r²SCAN gives La<sub>4</sub>AgPdSn<sub>8</sub> [#8] a mean distance from the Ag site to its 5 nearest neighbours of 2.756 Å.